DFT results

titanium disulfide, two-dimensional crystal, bilayer, 0° twist, S atop S / DFT (LDA) / calculated bandgap energy 0.00 eV
CaLaBi (Cmm2, orthorhombic), (2+2) SL / PET-OMAD-S (machine-learned potential) / bulk modulus K 38 GPa